When NdRuAsO [P4/nmm, tetragonal] is calculated with DFT-PBEsol, the average DOS within approximately ±0.2 eV of the Fermi level is 1.703 states/eV per atom, the electron spin polarization in an energy window around EF is 85.54 % and the max. atomic spin moment ms is 2.896 μ_B.
We ran DFT-r2SCAN on MoSi2C3 [I-4m2, tetragonal] and found that its average DOS within approximately ±0.2 eV of the Fermi level is 0.506 states/eV per atom, its modulus of rigidity (Hill average) is 94.28 GPa, its aggregate Young's modulus Y (VRH) is 247.6 GPa, its elastic stiffness constant C11 is 370.5 GPa, its elastic stiffness constant C12 is 105.4 GPa and its elastic stiffness constant C13 is 165.1 GPa.
We ran HISS on Zr5C2N3 [P-6m2, hexagonal] (with the lattice vectors of Nb5C2N3) and found that its average DOS within approximately ±0.2 eV of the Fermi level is 0.272 states/eV per atom.
We ran DFT (LDA) on SrYAu2Ga2 [P-3m1, trigonal] and found that its average DOS within approximately ±0.2 eV of the Fermi level is 0.483 states/eV per atom.
When La3Ga2 [I4/mmm, tetragonal] ((001)-plane biaxial strain: +1.5%) is calculated with SCAN+rVV10, the average DOS within approximately ±0.2 eV of the Fermi level is 1.102 states/eV per atom, the E_strain is 1.942 meV/atom and the average of the two in-plane principal stresses (tension taken as positive) is 0.593 GPa.
We ran GW (G0W0@PBEsol) on alpha-calcium (uniaxial [111] strain of +3%) and found that its average DOS within approximately ±0.2 eV of the Fermi level is 1.098 states/eV per atom and its ⟨vF⟩ is 5.435 10⁵ m/s.
We ran r2SCAN+SOC on Ni5SnSb [P4/mmm, tetragonal] and found that its average DOS within approximately ±0.2 eV of the Fermi level is 0.522 states/eV per atom.
We ran DFT-HSE06 on Ta5V [P4/mmm, tetragonal] (uniaxial [110] strain of -3%) and found that its average DOS within approximately ±0.2 eV of the Fermi level is 1.107 states/eV per atom, its E_strain is 8.258 meV/atom and its uniaxial tensile stress (negative in compression) is -3.960 GPa.
When BaYAu2 [P4/mmm, tetragonal] is calculated with LAK (remark: doubtful), the average DOS within approximately ±0.2 eV of the Fermi level is 0.809 states/eV per atom.
We ran DFT (LDA) on ε-FeSi-type nickel monosilicide and found that its average DOS within approximately ±0.2 eV of the Fermi level is 0.324 states/eV per atom.
When ordered Ta0.5Nb0.5 [Cmme, orthorhombic] is calculated with DFT-r2SCAN, the average DOS within approximately ±0.2 eV of the Fermi level is 1.406 states/eV per atom, the ⟨vF⟩ is 4.508 10⁵ m/s, the Drude ħω_p (rms average over x, y and z) is 8.059 eV and the orientationally averaged ρλ figure of merit is 4.733 10⁻¹⁶ Ω m².
When SrPtAl [P-62m, hexagonal] is calculated with rSCAN, the average DOS within approximately ±0.2 eV of the Fermi level is 0.448 states/eV per atom.
We ran DFT-PBEsol on Nb4B2SnS [P-6m2, hexagonal] and found that its average DOS within approximately ±0.2 eV of the Fermi level is 0.399 states/eV per atom, its modulus of rigidity (Hill average) is 105.6 GPa, its aggregate Young's modulus Y (VRH) is 264.9 GPa, its elastic stiffness constant C11 is 291.9 GPa, its elastic stiffness constant C12 is 96.50 GPa and its elastic stiffness constant C13 is 139.2 GPa.
We ran DFT-r2SCAN on MnNbAl [P63/mmc, hexagonal] (with the lattice vectors of TiNbAl) (remark: doubtful) and found that its average DOS within approximately ±0.2 eV of the Fermi level is 0.548 states/eV per atom.
We ran rVV10 on HfIrCu [Cmcm, orthorhombic] ((010)-plane biaxial strain: -2.25%) and found that its average DOS within approximately ±0.2 eV of the Fermi level is 0.516 states/eV per atom.
When HfNbCu [P4/nmm, tetragonal] is calculated with DFT-r2SCAN, the average DOS within approximately ±0.2 eV of the Fermi level is 0.770 states/eV per atom, the modulus of rigidity (Hill average) is 58.76 GPa, the aggregate Young's modulus Y (VRH) is 155.4 GPa, the elastic stiffness constant C11 is 213.2 GPa, the elastic stiffness constant C12 is 101.7 GPa and the elastic stiffness constant C13 is 111.5 GPa.
When BaFeO3 [Pm-3m, cubic] ((001)-plane biaxial strain: -1.5%) is calculated with DFT-PBEsol, the average DOS within approximately ±0.2 eV of the Fermi level is 0.226 states/eV per atom, the electron spin polarization in an energy window around EF is -24.66 %, the max. atomic spin moment ms is 2.721 μ_B, the E_strain is 5.149 meV/atom and the average of the two in-plane principal stresses (tension taken as positive) is -4.833 GPa.
When Au2In2BiSb [P-4m2, tetragonal] is calculated with WC, the average DOS within approximately ±0.2 eV of the Fermi level is 0.380 states/eV per atom.
We ran DFT-HSE06 on CaRhCu4 [F-43m, cubic] (with the lattice vectors of CaAgCu4) and found that its average DOS within approximately ±0.2 eV of the Fermi level is 0.299 states/eV per atom.
When Zr2VIn3 [R-3m, rhombohedral] (with the lattice vectors of Zr2VAl3) is calculated with DFT-r2SCAN, the average DOS within approximately ±0.2 eV of the Fermi level is 0.550 states/eV per atom, the electron spin polarization in an energy window around EF is -6.26 % and the max. atomic spin moment ms is 1.500 μ_B.
When WMoRu5Cu [Amm2] is calculated with DFT-HSE06, the average DOS within approximately ±0.2 eV of the Fermi level is 0.541 states/eV per atom.
We ran mBEEF on L12 Pt3Pb and found that its average DOS within approximately ±0.2 eV of the Fermi level is 0.291 states/eV per atom and its ⟨vF⟩ is 3.178 10⁵ m/s.
We ran DFT-HSE06 on Pt2IrZn [Cmmm] and found that its average DOS within approximately ±0.2 eV of the Fermi level is 0.523 states/eV per atom, its ⟨vF⟩ is 6.736 10⁵ m/s, its modulus of rigidity (Hill average) is 117.8 GPa, its aggregate Young's modulus Y (VRH) is 307.4 GPa, its Hill-averaged Poisson ratio is 0.304 and its vL (polycrystal) is 4.740 km s⁻¹.
When NbWB2 [Pmc21, orthorhombic] is calculated with HISS, the average DOS within approximately ±0.2 eV of the Fermi level is 0.288 states/eV per atom.
We ran OFR2 on NbFe2In [Fm-3m] (+2% biaxial strain in the (110) plane, other dimensions held) and found that its average DOS within approximately ±0.2 eV of the Fermi level is 0.272 states/eV per atom, its ⟨vF⟩ is 1.340 10⁵ m/s, its E_strain is 15.49 meV/atom and its average of the two in-plane principal stresses (tension taken as positive) is 8.865 GPa.
We ran r2SCAN+D4 on Cu6MgAl [P-6m2, hexagonal] (remark: doubtful) and found that its average DOS within approximately ±0.2 eV of the Fermi level is 0.311 states/eV per atom.
We ran mBEEF on MgGa2Si2 [I4/mmm, tetragonal] and found that its average DOS within approximately ±0.2 eV of the Fermi level is 0.317 states/eV per atom.
When germanium (Ge) is calculated with DFT (LDA), the average DOS within approximately ±0.2 eV of the Fermi level is 0.017 states/eV per atom.
When Ni [Pm-3n] is calculated with DFT-PBEsol, the average DOS within approximately ±0.2 eV of the Fermi level is 1.999 states/eV per atom, the electron spin polarization in an energy window around EF is -79.61 % and the max. atomic spin moment ms is 0.620 μ_B. Measurements on Ni (fcc, Fm-3m) find an ordered moment of 0.6 μB (for Ni, 0 K, neutron diffraction).
When ScHfZr3 [Cm] (+0.8% biaxial strain in the (001) plane) is calculated with DFT-PBEsol, the average DOS within approximately ±0.2 eV of the Fermi level is 1.439 states/eV per atom, the E_strain is 1.290 meV/atom and the average of the two in-plane principal stresses (tension taken as positive) is 1.063 GPa.
When ZrBiSe [Immm] is calculated with DFT (LDA), the average DOS within approximately ±0.2 eV of the Fermi level is 0.209 states/eV per atom.
When W4AlGe [I422, tetragonal] (with the lattice vectors of Ta4AlGe) is calculated with DFT-r2SCAN, the average DOS within approximately ±0.2 eV of the Fermi level is 0.713 states/eV per atom.